HSE06 on r2SCAN geometries gives an O atom (bonded to 4 In; 3.08 Å from the defect) at an O vacancy (charge 0; the missing O was bonded to 3 In and 1 Ga; nearest metals In at 1.9 Å, In at 2.1 Å, In at 2.4 Å, Ga at 2.4 Å and Ga at 3.7 Å) in amorphous InGaZnO_x (In/Ga/Zn molar ratio 3/2/1) (remark: such values missed their lab check; a learned potential made the glass; it may ionize in a larger cell) a quadrupole coupling C_Q of ¹⁷O of -1.94 MHz. LAK on r2SCAN geometries predicts that an O atom (bonded to 1 In and 2 Zn; 3.41 Å from the defect) at interstitial H (charge +1; as a hydroxyl; nearest metals Zn at 2.5 Å, Zn at 2.5 Å, In at 2.7 Å, In at 3.0 Å and In at 3.0 Å) in amorphous In-Zn-O with In:Zn = 1:1 (remark: such values missed their lab check; a learned potential made the glass) has a quadrupole coupling C_Q of ¹⁷O of -3.03 MHz. HSE06 ΔSCF on r2SCAN+rVV10 geometries predicts that a C atom (in a molecule with no bond to the surface; bonded to 3 H and O) of intact adsorbed Hf(MeCp)2Me(OMe) on low-cristobalite SiO2 (101) facet carrying trimethylsilyloxy groups at 2.4/nm² and OH at 2.4/nm² (adsorbate coverage of 0.61 per nm²) (remark: its lab check passed, but had no case like this; one of several forms of this termination) has a core-level C 1s binding energy (from the vacuum level of the adsorbate-free surface, calibrated to one measured line) of 290.37 eV. HSE06-D3//r2SCAN+rVV10 predicts that Hf(NEtMe)4 adsorbed on a free monolayer of WS2 (coverage 0.72 per nm², intact) (remark: not checked against measurements) has an adsorption energy (negative if bound) of -1.32 eV.